formula  symmetry  case  theory  remark  result
a free-standing (110) film of 8 cation layers cut from monoclinic (P21/c) ZrO2  -  with 3 HCl taken up on each face per 39 Å² cell  r²SCAN on r²SCAN+rVV10 geometries  not checked against measurements  surface energy (mean of both faces, relative to the crystal and free HCl at 0 K) -0.26 J/m²; energy relative to the bulk monoclinic (P21/c) phase and free HCl at 0 K -79.0 meV per cation; energy change from the bare film (per HCl taken up, negative if favorable) -1.407 eV
isolated GaN(10-10) slab of 7 cation planes built from the P6_3mc wurtzite phase  -  uncovered surfaces  r²SCAN+rVV10  not checked against measurements  surface energy (mean of both faces) 2.10 J/m²; energy relative to the bulk wurtzite (P63mc) phase 308.8 meV per cation; magnitude of the difference between its faces' vacuum levels 0.00 eV
unsupported (110) nanosheet comprising 7 cationic layers of m-Hf0.5Zr0.5O2 (P21/c)  -  Hf and Zr ordered on alternating planes, unpassivated  PBEsol on r²SCAN+rVV10 geometries  not checked against measurements  surface energy (mean of both faces) 1.64 J/m²; energy relative to the bulk monoclinic (P21/c) phase 557.7 meV per cation; energy of the crystal that it was cut from relative to the bulk monoclinic (P21/c) phase 0.1 meV per cation; magnitude of the difference between its faces' vacuum levels 0.14 eV
vacuum-separated HfO2 (110) slab containing 8 cation planes and constructed from the non-centrosymmetric orthorhombic structure (space group Pca2_1)  -  polar axis [001], no adsorbates  PBEsol on r²SCAN+rVV10 geometries  not checked against measurements  surface energy (mean of both faces) 1.68 J/m²; energy relative to the bulk monoclinic (P21/c) phase 538.8 meV per cation; energy of the crystal that it was cut from relative to the bulk monoclinic (P21/c) phase 60.0 meV per cation; magnitude of the difference between its faces' vacuum levels 0.01 eV
scandium monosilicide (ScSi)  Cmcm, No. 63  (021) face, outer planes as cut: Si/Sc/Sc/Si at depths of 0.0/1.1/1.3/2.4 Å, axes: 4.0 × 9.9 × 3.7 Å  RPBE//rev-vdW-DF2  not checked against measurements  surface energy 1.45 J/m²
free-standing (100) film of 6 cation layers cut from body-centred tetragonal (P42/mnm) ZnO  -  Miller indices referred to a 5.5 × 5.5 × 3.3 Å cell, clean surface  LDA on r²SCAN+rVV10 geometries  not checked against measurements  surface energy (mean of both faces) 0.78 J/m²; energy relative to the bulk wurtzite (P63mc) phase 217.9 meV per cation; energy of the crystal that it was cut from relative to the bulk wurtzite (P63mc) phase 73.0 meV per cation; magnitude of the difference between its faces' vacuum levels 0.01 eV
a free-standing (101) film of 4 cation layers cut from anatase (I41/amd) TiO2  -  2×1 cell, with 2 × (O added as a peroxide) on each face per 39 Å² cell  PBEsol on r²SCAN+rVV10 geometries  not checked against measurements  surface energy (mean of both faces, relative to the crystal and free O2 at 0 K) 0.99 J/m²; energy change from the bare film (per O added as a peroxide, taking up O2, negative if favorable) 0.496 eV; magnitude of the difference between its faces' vacuum levels 0.01 eV
diplatinum silicide (Pt2Si)  I4/mmm, No. 139  (112) face, axes: 4.0 × 4.0 × 6.0 Å  optB88-vdW//rev-vdW-DF2  not checked against measurements  surface energy 1.50 J/m²
ruthenium aluminide (RuAl)  Pm-3m, No. 221  (5 -1 1) free surface, unreconstructed, vicinal to Al-ended (100), third lowest-energy edge termination in PBEsol at midway chemical potentials, whose least coordinated atom is Al with 7 neighbours, with 1 fewer Al atom per period than the crystal and its terraces would have  RPBE on rescaled PBEsol geometries  not checked against measurements  surface energy (chemical potentials midway between the pure elements' limits) 1.75 J/m²
molybdenum disilicide (MoSi2)  -  (2 2 -1) free surface, C11b structure, unreconstructed, vicinal to (110), second lowest-energy edge termination in PBEsol at midway chemical potentials, whose least coordinated atom is Si with 5 neighbours, stoichiometric  RPBE on rescaled PBEsol geometries  not checked against measurements  surface energy 2.12 J/m²
tungsten disilicide (WSi2)  -  (310) face, C11b structure, unreconstructed, vicinal to (110)  r²SCAN+rVV10 on rescaled PBEsol geometries  not checked against measurements  surface energy 2.98 J/m²
CuAl(110) surface  C2/m, No. 12  outer planes as cut: Cu/Cu/Al/Cu at depths of 0.0/0.4/0.6/1.0 Å, axes: 12.1 × 4.1 × 6.9 Å  optB88-vdW//rev-vdW-DF2  not checked against measurements  surface energy (at mid-range chemical potentials) 1.66 J/m²